## UCaTlCl6 (P-31c, no. 163)
r²SCAN+U results
E_f: -2.17 eV atom⁻¹

## YNi2Cu (R-3m)
DFT-r2SCAN results
E_f: -0.32 eV atom⁻¹

## PbLiCsBr4 (P21/m, no. 11)
r²SCAN+rVV10 results
E_f: -1.53 eV atom⁻¹

## Ru2NaKO8 (C2/m, no. 12)
DFT-r2SCAN results
E_f: -1.16 eV atom⁻¹

## Pt2RuTa (I4/mmm, no. 139)
DFT-r2SCAN results
E_f: -0.57 eV atom⁻¹

## Ga3NiTi4 (Pmm2, no. 25)
DFT-r2SCAN results
E_f: -0.44 eV atom⁻¹

## VFeTlS3 (P21/m, no. 11)
DFT-r2SCAN results
E_f: -0.83 eV atom⁻¹

## K3PbHF8 (C2/c, no. 15)
DFT-r2SCAN results
E_f: -2.57 eV atom⁻¹

## Ag5Au3 (I-4m2)
DFT-r2SCAN results
E_f: -0.07 eV atom⁻¹

## MnGe3I8 (R-3m, no. 166)
r²SCAN+U+rVV10 results
E_f: -0.44 eV atom⁻¹

## KCu2TcCl8 (P-1)
r²SCAN+rVV10 results
E_f: -1.14 eV atom⁻¹

## HfSc3K3Se8 (R-3m, no. 166)
r²SCAN+rVV10 results
E_f: -1.83 eV atom⁻¹

## Ca3AlO (Pm-3m)
DFT-r2SCAN results
E_f: -1.40 eV atom⁻¹

## Ni2SrSi2 (Cmcm, no. 63)
DFT-r2SCAN results
E_f: -0.59 eV atom⁻¹

## NbOI2Br (C2, no. 5)
r²SCAN+rVV10 results
E_f: -1.33 eV atom⁻¹

## ZnMoNbTi (P4mm, no. 99)
DFT-r2SCAN results
E_f: -0.16 eV atom⁻¹

## Mn2CuBa2F14 (C2/c, no. 15)
r²SCAN+U results
E_f: -3.01 eV atom⁻¹

## RbMnAs2O7 (P-1)
r²SCAN+U results
E_f: -1.74 eV atom⁻¹

## Cd2Ba2P3 (C2/m, no. 12)
r²SCAN+rVV10 results
E_f: -0.91 eV atom⁻¹

## LaAu4As (F-43m)
DFT-r2SCAN results
E_f: -0.47 eV atom⁻¹

## Ba4Pd2PtO10 (P21/c)
DFT-r2SCAN results
E_f: -1.82 eV atom⁻¹

## Pd2Hf2Ge (P4/mbm, no. 127)
DFT-r2SCAN results
E_f: -0.58 eV atom⁻¹

## Al24Pt9Sc4 (P-1, no. 2)
DFT-r2SCAN results
E_f: -0.95 eV atom⁻¹

## InFrBr3 (P-3, no. 147)
r²SCAN+rVV10 results
E_f: -1.39 eV atom⁻¹